[r2SCAN] TiNbPd2 in P4/mmm: reflectance at 450 nm = 48 %, reflectance at 550 nm = 55 %, reflectance at 633 nm = 65 %, reflectance at 650 nm = 66 %
[r2SCAN] HfPdGe in P-62m: reflectance at 450 nm = 47 %, reflectance at 550 nm = 47 %, reflectance at 633 nm = 45 %, reflectance at 650 nm = 45 %
[r2SCAN] MgNi4Sn5 in C2/m: reflectance at 450 nm = 46 %, reflectance at 550 nm = 58 %, reflectance at 633 nm = 61 %, reflectance at 650 nm = 61 %
[r2SCAN] Ni4Zn3Al in P4/mmm: reflectance at 450 nm = 39 %, reflectance at 550 nm = 55 %, reflectance at 633 nm = 62 %, reflectance at 650 nm = 62 %
[r2SCAN+rVV10] La6P5Te in C2/m: reflectance at 450 nm = 30 %, reflectance at 550 nm = 31 %, reflectance at 633 nm = 33 %, reflectance at 650 nm = 33 %
[r2SCAN] TiCu4ZnGa2 in P4/mmm: reflectance at 450 nm = 55 %, reflectance at 550 nm = 58 %, reflectance at 633 nm = 58 %, reflectance at 650 nm = 58 %
[r2SCAN] Cu5Au2Ge in I4/mmm: reflectance at 450 nm = 54 %, reflectance at 550 nm = 62 %, reflectance at 633 nm = 70 %, reflectance at 650 nm = 71 %
[r2SCAN] Ta4InC3 in P63/mmc: reflectance at 450 nm = 57 %, reflectance at 550 nm = 58 %, reflectance at 633 nm = 56 %, reflectance at 650 nm = 56 %
[r2SCAN] Mo12P7 in P-6: reflectance at 450 nm = 57 %, reflectance at 550 nm = 58 %, reflectance at 633 nm = 59 %, reflectance at 650 nm = 59 %
[r2SCAN] MgZn17In in R3m: reflectance at 450 nm = 84 %, reflectance at 550 nm = 83 %, reflectance at 633 nm = 82 %, reflectance at 650 nm = 82 %
[r2SCAN] W6Mo in R-3: reflectance at 450 nm = 52 %, reflectance at 550 nm = 56 %, reflectance at 633 nm = 55 %, reflectance at 650 nm = 55 %
[r2SCAN] Ti3CPN in P-3m1: reflectance at 450 nm = 48 %, reflectance at 550 nm = 52 %, reflectance at 633 nm = 57 %, reflectance at 650 nm = 58 %
[r2SCAN] hcp copper in P63/mmc: reflectance at 450 nm = 62 %, reflectance at 550 nm = 68 %, reflectance at 633 nm = 69 %, reflectance at 650 nm = 69 %
[r2SCAN] MnNi2Ir in I-4m2: reflectance at 450 nm = 65 %, reflectance at 550 nm = 66 %, reflectance at 633 nm = 63 %, reflectance at 650 nm = 62 %
[r2SCAN] SrLaPt2 in P4/mmm: reflectance at 450 nm = 48 %, reflectance at 550 nm = 49 %, reflectance at 633 nm = 49 %, reflectance at 650 nm = 48 %
[r2SCAN] ScNiRuP2 in I-4m2: reflectance at 450 nm = 49 %, reflectance at 550 nm = 48 %, reflectance at 633 nm = 52 %, reflectance at 650 nm = 53 %